Computed values

1. Ca3La2Co6 (R-3m): r2SCAN+rVV10 volume per atom 23.7 Å^3/atom
2. Pt2InGa (#11): r2SCAN meta-GGA crystallographic density D_x 13.04 g/cm3, ΔE vs. competing phases -16 meV atom⁻¹, cohesive energy (E_coh) 4.83 eV/atom, electronic density of states at the Fermi level N(E_F) 0.24 per eV per atom
3. Rh8Cu3 (#166), (0001)-oriented surface: RPBE RPBE-calculated adsorption energy E_ads for CO -0.71 eV
4. cubic boron arsenide: the study of doping limits (r2SCAN+rVV10, against HSE06's band edges) p-type pinning energy relative to the VBM -1.02 eV, n-type doping limit (E_CBM − E_F) -0.21 eV